compound & case & functional & remark & reaction energy from the separated reactants to the adsorbed products [eV] \\
\hline
a-HfO2 with a surface OH coverage of 6.7 per nm² & reaction [C4H9S]* + ZrCl4 → Cl* + [C4H9S]ZrCl3 at a full inhibitor layer of butanethiol (bound by BuSH + OH* → C4H9S* + H2O; 3.3 per nm²), 1.19 nm² cell & optB88-vdW//r2SCAN+rVV10 & not checked against measurements; in the adsorbed product the ligand only bridges to the surface; one patch of a glass that a learned potential made & -1.03 \\